Simulation summary

With DFT-PBE, we obtain for Na4CoPd (Fmmm) an atomic volume of 22.8 Å³ per atom.

With DFT (LDA), we obtain for CuSbBr4 (P2/m) (at 4 GPa) an atomic volume of 24.1 Å³ per atom.

In the lab, La (Im-3m) shows a band gap of 0 eV (γ, metallic, no gap). With rSCAN, we obtain for body-centered cubic La a calculated band gap E_g of 0.00 eV.

With MACE-MPA-0 (machine-learned potential), we obtain for Ca2OsLiO6 (Fm-3m) a heat of formation of -2.10 eV/atom.